At the DFT (LDA) level, neutral interstitial cesium (Cs_i) in CsYCdBr6 (P312, #149) (supercell size: 27 atoms) shows a net spin moment of the cell of 0.933 μB and a largest spin moment on one atom of 0.281 μB. According to WC, a substitutional platinum impurity at the beryllium site (PtBe) in BeO (P4_2/mnm, #136) (x_Pt = 6.25%) has a net spin moment of the cell of 2 μB and a largest spin moment on one atom of 1.173 μB. According to hybrid DFT (HSE06), a substitutional nitrogen impurity at the oxygen site (NO) in PuOF (P4/nmm, #129) (1 out of 8) has a net spin moment of the cell of 39 μB and a largest spin moment on one atom of 4.952 μB. According to r2SCAN+rVV10, a neutral tellurium vacancy defect (VTe) (3-fold site) in Ba2NiTe4O10Cl2 (P-1, #2) (supercell size: 38 atoms) has a net spin moment of the cell of 2 μB and a largest spin moment on one atom of 0.883 μB. According to DFT (r2SCAN), a substitutional rhodium impurity at the nickel site (RhNi) (site 1 of 2) in Mg2Ni3O8 (C2/m, #12) (1 out of 6) has a net spin moment of the cell of 1 μB and a largest spin moment on one atom of 0.590 μB. At the BEEF-vdW level, As substituting for O in cubic Y2O3 (Ia-3) (1 in 24) shows a net spin moment of the cell of 0.999 μB and a largest spin moment on one atom of 0.251 μB. According to DFT (r2SCAN), Au substituting for Ga in wurtzite GaN (P63mc) (1 in 18) has a net spin moment of the cell of 2 μB and a largest spin moment on one atom of 0.493 μB. At the TASK level, neutral interstitial beryllium (Be_i) in BeAgVO4 (I-4, #82) (supercell size: 35 atoms) shows a net spin moment of the cell of 2 μB and a largest spin moment on one atom of 1.073 μB. At the PBEsol+SOC level, a substitutional chromium impurity at the nickel site (CrNi) (site 2 of 2) in α-NiMoO4 (1 out of 4) shows a net spin moment of the cell of 7.992 μB, a largest spin moment on one atom of 2.574 μB and a largest orbital moment on one atom, in size of 0.139 μB. At the r2SCAN+D4 level, a substitutional potassium impurity at the strontium site (KSr) (site 2 of 2) in Sr3Bi2S4Te2 (R-3m, #166) (1 out of 9) (remark: doubtful: the moment doesn't fit the electron count, so bands are partly filled on this k-mesh) shows a net spin moment of the cell of 0.514 μB and a largest spin moment on one atom of 0.139 μB. At the DFT (r2SCAN) level, P substituting for O (site 6 of 8) in Ga3AlSiO8 (Cm) (1 in 16) shows a net spin moment of the cell of 1 μB and a largest spin moment on one atom of 0.433 μB. According to r2SCAN+D3(BJ), a neutral yttrium vacancy defect (VY) in Y3AlO6 (R-3, #148) (supercell size: 40 atoms) has a net spin moment of the cell of 3 μB and a largest spin moment on one atom of 0.543 μB. According to EV93, S substituting for O (4-fold site) in KNaGdTaO5 (P4/nmm) (1 in 20) has a net spin moment of the cell of 28 μB and a largest spin moment on one atom of 6.749 μB. According to vdW-DF-C09, a substitutional titanium impurity at the gold site (TiAu) in NbAu2 (P6/mmm, #191) (1 out of 18) (remark: doubtful) has a net spin moment of the cell of 0.001 μB. According to DFT-PBEsol, a substitutional palladium impurity at the tellurium site (PdTe) in TeO3 (R-3c, #167) (1 out of 8) has a net spin moment of the cell of 1.999 μB and a largest spin moment on one atom of 0.351 μB. At the DFT-PBEsol level, a substitutional palladium impurity at the cobalt site (PdCo) in TiCoNiZn (F-43m, #216) (1 out of 8) (remark: doubtful) shows a net spin moment of the cell of 0.928 μB and a largest spin moment on one atom of 0.123 μB. At the HISS level, a neutral Si-on-Bi antisite in a sheet of SiBiTe3 (30-atom cell) (remark: doubtful) shows a net spin moment of the cell of 1 μB. According to DFT (r2SCAN), Ir substituting for Sr in scheelite-type SrMoO4 (I41/a) (1 in 4) has a net spin moment of the cell of 1 μB and a largest spin moment on one atom of 0.583 μB. According to hybrid DFT (HSE06), a neutral Hf vacancy in HfZr2CrN4 (I-4m2) (32-atom cell) (remark: doubtful) has a net spin moment of the cell of 12.83 μB. At the MS1 level, a substitutional manganese impurity at the copper site (MnCu) in Mg2CuInS4 (I-42m, #121) (1 out of 4) (remark: doubtful: the moment doesn't fit the electron count, so bands are partly filled on this k-mesh) shows a net spin moment of the cell of 4.381 μB and a largest spin moment on one atom of 4.217 μB. At the HSE12s level, Ir substituting for Rh (site 1 of 5) in Rh12CoNi3 (P4/mmm) (8.33% Ir) (remark: doubtful) shows a net spin moment of the cell of 14.73 μB. At the DFT-PBEsol level, a substitutional silver impurity at the hafnium site (AgHf) in tetragonal SrHfO3 (I4/mcm, #140) (1 out of 6) (remark: doubtful) shows a net spin moment of the cell of 0.348 μB and a largest spin moment on one atom of 0.114 μB. At the DFT (r2SCAN) level, a neutral lithium vacancy defect (VLi) in Na2LiTaS4 (P-42m, #111) (supercell size: 32 atoms) shows a net spin moment of the cell of 0.999 μB and a largest spin moment on one atom of 0.137 μB. At the DFT (LDA) level, Cd substituting for Ag in NaAgC2N2 (R-3m) (1 in 4) (remark: doubtful) shows a net spin moment of the cell of 0.000 μB and a largest spin moment on one atom of 0.000 μB. According to MS-PBEl, a neutral O vacancy (site 2 of 4) in NaNbO3 (Pmc21) (40-atom cell) (remark: doubtful) has a net spin moment of the cell of 0.222 μB and a largest spin moment on one atom of 0.027 μB. At the DFT-PBEsol level, a neutral silver vacancy defect (VAg) in Rb2AgCoCl6 (Fm-3m, #225) (supercell size: 40 atoms) (remark: doubtful) shows a net spin moment of the cell of 1 μB. At the r2SCAN+D3(BJ)-ATM level, a neutral mercury vacancy defect (VHg) in RbHg2F5 (Immm, #71) (supercell size: 32 atoms) shows a net spin moment of the cell of 2 μB and a largest spin moment on one atom of 0.319 μB. According to r2SCAN+D3(BJ)-ATM, a substitutional sodium impurity at the magnesium site (NaMg) in MgO2 (Pa-3, #205) (1 out of 16) has a net spin moment of the cell of 1 μB and a largest spin moment on one atom of 0.061 μB. At the hybrid DFT (HSE06) level, a substitutional lead impurity at the titanium site (PbTi) (site 2 of 4) in Ti4Cr3N7 (I4mm, #107) (x_Pb = 25%) (remark: not the ground state) shows a net spin moment of the cell of 7.778 μB and a largest spin moment on one atom of 2.495 μB. At the LDA+U level, a substitutional iron impurity at the manganese site (FeMn) in quadruple perovskite CaCu3Mn4O12 (Im-3, #204) (x_Fe = 25%) (remark: doubtful: the moment doesn't fit the electron count, so bands are partly filled on this k-mesh) shows a net spin moment of the cell of 14.62 μB and a largest spin moment on one atom of 4.011 μB. According to r2SCAN+D3(BJ)-ATM, a neutral cadmium vacancy defect (VCd) in ordered Cd0.5Zn0.5O (I-42d, #122) (supercell size: 32 atoms) has a net spin moment of the cell of 1.991 μB and a largest spin moment on one atom of 0.381 μB. According to HLE17, Mn substituting for Ta in B-Ta2O5 (C2/c) (1 in 8) has a net spin moment of the cell of 1.995 μB and a largest spin moment on one atom of 2.612 μB.